DFT results

According to DFT-r2SCAN, an O atom (bonded to 2 In and 1 Ga; 2.96 Å from the defect) at interstitial H (charge -1; as a hydroxyl; nearest metals Ga at 2.4 Å, Ga at 2.5 Å, Ga at 2.7 Å, In at 2.8 Å and Ga at 2.9 Å) in amorphous InGaZnO₄ (remark: such values missed their lab check; a learned potential made the glass; it may ionize in a larger cell; metals trap two of the electrons, and in HSE06 such forms are almost never as stable as charge +1) has a quadrupole coupling C_Q of ¹⁷O of 5.40 MHz and a field-gradient asymmetry η of 0.14.